DFT results

According to PBEsol+D3(BJ), ordered GeTe0.25S0.75Se (P1) (remark: doubtful: it includes the strain energy of another functional's geometry) has a GeSSe–GeTeSe mixing energy (P21/c endmembers as reference) of 15.31 meV atom⁻¹.
At the PBEsol+SOC level, L21 TiCo2Al shows a calculated band gap of 0.00 eV.
According to hybrid DFT (HSE06), neutral calcium on the tantalum site (Ca_Ta) in CaTaNO2 (I4/mcm) (supercell of 40 atoms) has a calculated largest eigenvalue gap in the neighborhood of the Fermi level of 2.683 eV and a calculated energy of the lowest unoccupied state relative to the highest occupied state of 0.000 eV. In experiments on undoped CaTaNO2 (perovskite, Pnma), the optical gap is 2.4 eV (powder, from absorption onset wavelength, diffuse reflectance).
At the hybrid DFT (HSE06) level, a (0 0 1) slab of Mg2ZnO3 (P4/nmm) (film thickness 12.7 Å) shows a surface energy σ of 0.64 J/m2.